[r2SCAN+U] Ba2PrUO6 in #87: first-neighbor distance r(U–O) = 2.15 Å, first-neighbor distance r(Pr–O) = 2.36 Å, first-neighbor distance r(Ba–O) = 2.78 Å
[r2SCAN+rVV10] Ag2IF in #64: first-neighbor distance r(Ag–F) = 2.33 Å, first-neighbor distance r(Ag–I) = 2.97 Å
[r²SCAN] MgPd4Ag4 in #139: first-neighbor distance r(Pd–Ag) = 2.79 Å, first-neighbor distance r(Mg–Pd) = 2.80 Å
[r2SCAN+rVV10] CdIn2Br2Cl2 in C2/m: first-neighbor distance r(Cd–Cl) = 2.64 Å, first-neighbor distance r(Cd–Br) = 2.78 Å, first-neighbor distance r(In–Cl) = 2.93 Å
[r²SCAN] beta-LiSn: first-neighbor distance r(Li–Li) = 2.94 Å, first-neighbor distance r(Li–Sn) = 3.01 Å, first-neighbor distance r(Sn–Sn) = 3.01 Å
[r²SCAN] Ni3Rh3Se8 in #166: first-neighbor distance r(Ni–Se) = 2.29 Å, first-neighbor distance r(Rh–Se) = 2.47 Å
[r²SCAN] layered perovskite Pr2Ti2O7: first-neighbor distance r(Ti–O) = 1.76 Å, first-neighbor distance r(Pr–O) = 2.35 Å
[r²SCAN] Ca2Au3ZnSi4 in #115: first-neighbor distance r(Au–Si) = 2.44 Å, first-neighbor distance r(Zn–Si) = 2.55 Å, first-neighbor distance r(Ca–Si) = 3.14 Å
[r²SCAN] TiRh5Zn4 in P4/mmm: first-neighbor distance r(Rh–Zn) = 2.56 Å, first-neighbor distance r(Ti–Rh) = 2.60 Å
[r2SCAN+U] Ag2NiInF7 in Imma: first-neighbor distance r(Ni–F) = 1.97 Å, first-neighbor distance r(In–F) = 2.07 Å, first-neighbor distance r(Ag–F) = 2.35 Å
[r²SCAN] CuMg14AlO16 in P4/mmm: first-neighbor distance r(Al–O) = 1.93 Å, first-neighbor distance r(Mg–O) = 1.95 Å, first-neighbor distance r(Cu–O) = 2.09 Å
[r2SCAN+rVV10] C4H15NO12Si5 in #4: first-neighbor distance r(H–O) = 1.00 Å, first-neighbor distance r(H–C) = 1.09 Å, first-neighbor distance r(N–C) = 1.49 Å, first-neighbor distance r(Si–O) = 1.59 Å
[r²SCAN] MnAu14Sb in #38: first-neighbor distance r(Au–Au) = 2.88 Å, first-neighbor distance r(Mn–Au) = 2.89 Å, first-neighbor distance r(Au–Sb) = 2.93 Å
[r²SCAN] RbCaCdF6 in Imma: first-neighbor distance r(Cd–F) = 2.07 Å, first-neighbor distance r(Ca–F) = 2.23 Å, first-neighbor distance r(Rb–F) = 2.84 Å
[r2SCAN+rVV10] RbLi2PuBr6 in #146: first-neighbor distance r(Li–Br) = 2.68 Å, first-neighbor distance r(Pu–Br) = 2.88 Å, first-neighbor distance r(Rb–Br) = 3.26 Å
[r2SCAN+rVV10] TlCuRhBr6 in #5: first-neighbor distance r(Cu–Br) = 2.43 Å, first-neighbor distance r(Rh–Br) = 2.47 Å, first-neighbor distance r(Tl–Br) = 3.17 Å
[r²SCAN] Sc6Zn5 in Immm: first-neighbor distance r(Sc–Zn) = 2.82 Å
[r2SCAN+U] MnAlGeO5 in Pnnm: first-neighbor distance r(Ge–O) = 1.73 Å, first-neighbor distance r(Al–O) = 1.79 Å, first-neighbor distance r(Mn–O) = 1.90 Å
[r²SCAN] SrPdAl4 in #63: first-neighbor distance r(Pd–Al) = 2.43 Å, first-neighbor distance r(Al–Al) = 2.66 Å, first-neighbor distance r(Sr–Al) = 3.12 Å
[r2SCAN+rVV10] LiCl2F8 in #15: first-neighbor distance r(Cl–F) = 1.68 Å, first-neighbor distance r(Li–F) = 1.97 Å
[r2SCAN+U] Na2MnF5 in P21/c: first-neighbor distance r(Mn–F) = 1.84 Å, first-neighbor distance r(Na–F) = 2.24 Å
[r²SCAN] ScPd5B in P4/mmm: first-neighbor distance r(Pd–B) = 2.32 Å, first-neighbor distance r(Sc–Pd) = 2.70 Å
[r²SCAN] LiLuSn in #186: first-neighbor distance r(Li–Sn) = 2.67 Å, first-neighbor distance r(Li–Lu) = 3.06 Å, first-neighbor distance r(Lu–Sn) = 3.11 Å
[r2SCAN+U+rVV10] HgCrCl2 in #12: first-neighbor distance r(Cr–Cl) = 2.36 Å, first-neighbor distance r(Hg–Cr) = 2.92 Å